Simulation summary

* AlN(10-10) surface with each top-layer Al capped by one NH2 and each top-layer N by one H, band of the Al-N stretch of NH2 bonded to Al and Hf (2 modes per cell) at the reacting site after the step N-H* + N-Hf(NH2)3* → (N)2Hf(NH2)2* + NH3 (earlier: HfCl4 binds at N-H and loses Cl as HCl, then NH3 replaces the grafted group's Cl with NH2, releasing HCl (three times)), 0.9 nm² cell: PBEsol (remark: not checked against measurements; the product may have lower forms) IR band intensity per simulation cell (electric field along the surface normal) 7.9 km/mol
* amorphous InGaZnO4 with 6.9 OH/nm², band of the Ga-O stretch of OH bonded to Ga and Mo (one mode per cell) at the reacting site before the step O-H* + O-MoO2Cl* → (O)2MoO2* + HCl (earlier: MoO2Cl2 binds at O-H and loses Cl as HCl), 1.2 nm² cell: r2SCAN+rVV10 (remark: not checked against measurements; one small patch, and a learned potential made the glass) IR band intensity per simulation cell (electric field along the surface normal) 19 km/mol
* OH-terminated α-cristobalite SiO2(101) with 4.9 single Si-OH groups per nm², band of the O-C stretch of CH3 bonded to O (the 3rd highest in wavenumber of 3 such; one mode per cell) at the reacting site before the step O-Hf(OMe)3* + H2S → O-Hf(OMe)2(SH)* + MeOH (earlier: Hf(OMe)4 monomer binds at O-H and loses OMe as MeOH), 1.6 nm² cell: rev-vdW-DF2 (remark: not checked against measurements) IR band intensity per simulation cell (electric field along the surface normal) 0.0 km/mol
* clean 2×1-reconstructed Si(001) surface, band of the wag of NH2 bonded to Si (one mode per cell) at the reacting site after the step NH3(g) → NH2* + H* (at the two atoms of one dimer (bare Si and bare Si)), 2.4 nm² cell: r2SCAN+rVV10 (remark: not checked against measurements; the product may have lower forms) IR band intensity per simulation cell (electric field along the surface normal) 0.0 km/mol
* hydroxylated monoclinic HfO2(-111), with 2.3 terminal OH and 2.3 bridging OH per nm², band of the C-C stretch of CH3 bonded to C (mixed with the rock of CH3 bonded to C; the lower in wavenumber of 2 such; one mode per cell) at the reacting site after the step OH* + EtSH → SEt* + H2O, 1.3 nm² cell: rev-vdW-DF2 (remark: not checked against measurements; the product may have lower forms) IR band intensity per simulation cell (electric field along the surface normal) 0.6 km/mol
* Mo(110) with no preadsorbed species, band of the rock of CH3 bonded to C (mixed with the wag of CH2 bonded to C and three Mo; C-C stretch of CH3 bonded to C; the higher in wavenumber of 2 such; one mode per cell) at the reacting site before the step Et* → CH2=CH2* + H* (earlier: Et is adsorbed alone), 1.1 nm² cell: PBEsol (remark: not checked against measurements) IR band intensity per simulation cell (electric field along the surface normal) 0.1 km/mol
* H-terminated Ge(111) (one H per surface Ge atom), band of the torsion of CH3 bonded to N (mixed with the skeletal bend at Hf bonded to Ge and three N; Hf-N stretch of N bonded to two C and Hf; 5 modes per cell) at the reacting site after the step Ge-H* + Hf(NMe2)4 → Ge-Hf(NMe2)3* + HNMe2, 1.2 nm² cell: r2SCAN+rVV10 (remark: not checked against measurements; the product may have lower forms) IR band intensity per simulation cell (electric field along the surface normal) 8.9 km/mol
* β-Si3N4(0001) covered with NH2 (6.0 nm⁻²) and NH (6.0 nm⁻²), band of the antisymmetric Si-N stretch of N bonded to Hf and two Si (one mode per cell) at the reacting site after the step N-HfCl2(NH2)* + NH3 → N-HfCl(NH2)2* + HCl (earlier: HfCl4 binds at N-H and loses Cl as HCl, then NH3 replaces the grafted group's Cl with NH2, releasing HCl), 1.5 nm² cell: PBEsol (remark: not checked against measurements; the product may have lower forms; rough, from few k-points) per-cell infrared absorption intensity summed over x and y in the surface plane 810 km/mol
* (2×1)-reconstructed Si0.5Ge0.5(100) surface with each dimer atom capped by a single H, band of the antisymmetric deformation of CH3 bonded to N (the higher in wavenumber of 2 such; 3 modes per cell) at the reacting site after the step Si-H* + Hf(NEtMe)4 → Si-Hf(NEtMe)3* + HNEtMe, 1.2 nm² cell: PBEsol (remark: not checked against measurements; one random arrangement of the alloy; the product may have lower forms) IR band intensity per simulation cell (electric field along the surface normal) 12 km/mol
* hydroxyl-covered (0001) face of alpha-Al2O3 with 15.3 bridged OH groups/nm², band of the bend of CH bonded to two C and Ru (the 4th highest in wavenumber of 5 such; 2 modes per cell) at the reacting site after the step O-H* + Ru(EtCp)2 → O-Ru(EtCp)* + EtCpH, 1.4 nm² cell: rev-vdW-DF2 (remark: not checked against measurements; the product may have lower forms) IR band intensity per simulation cell (electric field along the surface normal) 5.1 km/mol
* Ru(0001) with no preadsorbed species, band of the skeletal bend at Si bonded to three F and two Ru (mixed with the Ru-F stretch of F bonded to Ru and Si; the lower in wavenumber of 2 such; one mode per cell) at the reacting site before the step F* + SiF3* → SiF4 (earlier: SiF4 dissociates at its bond to F), 1.0 nm² cell: PBEsol (remark: not checked against measurements) IR band intensity per simulation cell (electric field along the surface normal) 0.0 km/mol